Calculated properties

## NbC in Fm-3m, H at a vacancy trap on the Nb sublattice, H next to 1 C
r2SCAN results
remark: not checked against measurements
vacancy trapping energy of interstitial hydrogen neglecting zero-point energy (positive when trapping is favorable): 1.85 eV
E_bind(H_i–vacancy) incl. ZPE (attraction positive): 1.89 eV

## AuAl2 in Fm-3m, H at a vacancy trap on the Al sublattice, H next to 1 Au and 1 Al
r2SCAN results
remark: not checked against measurements
vacancy trapping energy of interstitial hydrogen neglecting zero-point energy (positive when trapping is favorable): 0.72 eV
E_bind(H_i–vacancy) incl. ZPE (attraction positive): 0.74 eV